{"formula": "Rb₂HgBe₁₅NiHf₁₆Te₁₆", "sg": "P1", "xc": "r²SCAN+rVV10", "modulus of elasticity in shear [GPa]": 26, "elastic modulus (E) [GPa]": 63}
{"formula": "copper vanadium oxide CuV₃O₉", "sg": "C2/c", "xc": "DFT (r2SCAN)", "modulus of elasticity in shear [GPa]": 16, "elastic modulus (E) [GPa]": 43}
{"formula": "CaLu2Rh2GeSi2", "sg": "Cmcm", "xc": "DFT (r2SCAN)", "modulus of elasticity in shear [GPa]": 62, "elastic modulus (E) [GPa]": 154}
{"formula": "In", "sg": "P4132", "xc": "r²SCAN+rVV10", "modulus of elasticity in shear [GPa]": 3, "elastic modulus (E) [GPa]": 9, "measured": "In (A6 (tetragonal), I4/mmm): shear modulus = 3.63 GPa; In (I4/mmm): Young's modulus = 10.8 GPa (annealed)"}
{"formula": "Sc₃SbS₆", "sg": "C2/m", "xc": "r²SCAN+rVV10", "modulus of elasticity in shear [GPa]": 39, "elastic modulus (E) [GPa]": 96}
{"formula": "NaSbTeO₆", "sg": "P3̄1c", "xc": "DFT (r2SCAN)", "modulus of elasticity in shear [GPa]": 36, "elastic modulus (E) [GPa]": 91}
{"formula": "Ti₅BSb₃", "sg": "P6₃/mcm", "xc": "DFT (r2SCAN)", "modulus of elasticity in shear [GPa]": 84, "elastic modulus (E) [GPa]": 207}
{"formula": "InI", "sg": "Cmcm", "xc": "r²SCAN+rVV10", "modulus of elasticity in shear [GPa]": 11, "elastic modulus (E) [GPa]": 27}